DFT results

Calculations on a neutral vacancy on the Si sublattice (site 3 of 4) in GeSi₂N₄ (Pm) (periodic cell with 28 atoms) with PBE+D3(BJ) (remark: doubtful: the moment doesn't fit the electron count, so bands are partly filled on this k-mesh) yield a total spin magnetic moment of the cell of 2.561 μ_B and a highest spin moment of any atom of 0.636 μ_B.
Calculations on a neutral vacancy on the Te sublattice (site 4 of 4) in ordered W₀.₂₅Mo₀.₇₅Te₂ (P-6m2) (periodic cell with 36 atoms) with rev-vdW-DF2 yield a total spin magnetic moment of the cell of 1.978 μ_B and a highest spin moment of any atom of 0.579 μ_B.
With BLYP, we obtain for a neutral Ga vacancy (site 3 of 3) in In2Ga3AlP6 (P3m1) (36-atom cell) (remark: doubtful) a total spin magnetic moment of the cell of 0.986 μ_B and a highest spin moment of any atom of 0.380 μ_B.
With DFT (PBE), we obtain for a P-on-S substitution (6-fold site) in a sheet of GeBi₂S₂Te₂ (1-in-8 replacement) (remark: doubtful: the moment doesn't fit the electron count, so bands are partly filled on this k-mesh) a total spin magnetic moment of the cell of 0.627 μ_B and a highest spin moment of any atom of 0.046 μ_B.
With HSE06+D3(BJ), we obtain for a neutral vacancy on the P sublattice (site 2 of 3) in ordered InP₀.₆As₀.₄ (Cm) (periodic cell with 30 atoms) (remark: doubtful) a total spin magnetic moment of the cell of 1 μ_B.
Calculations on a Bi-on-Cd substitution in CdNiTi₂O₆ (R3) (1-in-4 replacement) with PW91 yield a total spin magnetic moment of the cell of 7 μ_B and a highest spin moment of any atom of 1.463 μ_B.
With DFT (PBEsol), we obtain for a Ge-on-B substitution in calcite-type AlBO₃ (R-3c) (1-in-8 replacement) a total spin magnetic moment of the cell of 1 μ_B and a highest spin moment of any atom of 0.372 μ_B.
With DFT-LDA, we obtain for Ba substituting for La (site 4 of 5) in La5YO9 (P3m1) (1 in 15) (remark: doubtful) a total spin magnetic moment of the cell of 0.196 μ_B and a highest spin moment of any atom of 0.017 μ_B.
Calculations on a N-on-O substitution (site 2 of 5) in TaVO₅ (P2₁/m) (x_N = 10%) with SCAN yield a total spin magnetic moment of the cell of 1 μ_B and a highest spin moment of any atom of 0.513 μ_B.
With DFT (PBEsol), we obtain for a neutral vacancy on the C sublattice (site 2 of 3) in SnC (P6₃mc) (periodic cell with 36 atoms) (remark: doubtful) a total spin magnetic moment of the cell of 0.117 μ_B and a highest spin moment of any atom of 0.010 μ_B.
With DFT (PBE), we obtain for a Sb-on-Ge substitution in ordered Ge₁.₅Si₁.₅N₄ (R3) (1-in-6 replacement) a total spin magnetic moment of the cell of 0.925 μ_B and a highest spin moment of any atom of 0.181 μ_B.
Calculations on an Al-on-Mg substitution (site 2 of 3) in ordered Mg₀.₅Zn₀.₅O (P3m1) (x_Al = 16.7%) with PBEsol+D3 (remark: doubtful) yield a total spin magnetic moment of the cell of 0.157 μ_B and a highest spin moment of any atom of 0.044 μ_B.